| Crystal | Space group | Case | Theory | Remark | Result |
|---|---|---|---|---|---|
| S in place of one Ni atom 0.1 Å below the Ni/Si-terminated NiSi(010) surface | - | axes b < a < c, S relaxes off the site | RPBE on rescaled rev-vdW-DF2 geometries | the same calculation in rev-vdW-DF2 missed its lab check on pure metals; metastable, as the impurity lies lower away from the site | substitution energy (S taken from gaseous H2S minus H2, Ni returned to ferromagnetic solid Ni) -0.02 eV; segregation energy (from the like site 5.0 Å deep, negative if this site is favored) -3.64 eV |
| an O vacancy near the interface of amorphous Al2O3 on SnO(001) | - | 6.1 Å into the amorphous Al2O3 from interface 2, at a site bonded to 3 Al | HSE06+D3(BJ) | one site in one model; one charge is only metastable; a lower structure may be missing; this method missed its lab check | transition level above valence band of SnO (+2/+1) 1.17 eV; transition level below conduction band of SnO (+2/+1) -0.93 eV; transition level above valence band of amorphous Al2O3 (+2/+1) 4.53 eV; transition level below conduction band of amorphous Al2O3 (+2/+1) 0.90 eV |
| a free-standing (001) film of 6 cation layers cut from polar orthorhombic (Pca21) Hf0.5Zr0.5O2 | - | polar axis c, Hf and Zr in alternate planes, 1×2 cell, with 2 × (OH⁻ added on the positive face and H⁺ added on the negative face), doped with 1 Ca for Hf and 1 O vacancy per 53 Å² cell, dopants in the middle layers | one-shot HSE06 on r2SCAN+rVV10 orbitals and geometries | not checked against measurements; sensitive to the arrangement of H; the k-mesh can miss a band edge | ionisation energy (polarization's positive face) 7.26 eV; ionisation energy (polarization's negative face) 6.71 eV; electron affinity (polarization's positive face) 2.03 eV; electron affinity (polarization's negative face) 1.47 eV; calculated band gap (counting any surface states) 5.24 eV |
| Si₃N₄-on-silicon system with (001) substrate orientation | - | Si atom (bonded to 1 F at 1.65 Å, 1 N at 1.76 Å and 2 Si at 2.35 to 2.42 Å; bonded to the added F; 1.1 Å into the Si from the interface) at an N vacancy with added 2 F (charge +1; 0.2 Å into the Si from the interface) in a stack | HSE06 ΔSCF | atoms' shifts narrowly missed their lab check; one small model of the interface; the frozen core made Si's shifts 12% too large in test molecules | core-level Si 2p binding-energy shift (relative to the mean line inside the Si without the defect) 2.34 eV |
| monoclinic HfO2 | P21/c | Lu on Hf's site next to Lu on Hf's site, net spin 1 μB at charge -1 and 0 μB at charge -2, in a metastable form at charge -1 | hybrid DFT (HSE06) | one charge is never the lowest (negative U); the pair isn't bound at some charges; such energies were too low in their lab check | vertical emission energy if radiative (electron capture at charge -1) 3.77 eV |
| Mo(111) slab with a single Mn-for-Mo substitution at 5.2 Å depth | - | - | BEEF-vdW on rescaled rev-vdW-DF2 geometries | the same calculation in rev-vdW-DF2 missed its lab check on pure metals | substitution energy (Mn taken from a free Mn atom, Mo returned to solid Mo) -2.74 eV |
| Al substituting for Si at the symmetric Σ3 [11̄0] tilt grain boundary with (112) boundary plane in fluorite CoSi₂ | - | one solute atom per 1.04 nm² | RPBE | not checked against measurements; the fracture surfaces are metastable | Rice-Wang change in the work of separation per solute atom (negative if embrittling) (solute at its most stable site on either fracture surface) 0.06 eV |
| LaCl3(10-10) | - | reaction La(OH)3* → La vacancy + La(OH)3(g) at a top La atom (originally bonded to 8 Cl), 1.96 nm² cell | HSE06-D3(BJ)//r2SCAN+rVV10 | not checked against measurements | desorption energy of the etch product 5.63 eV |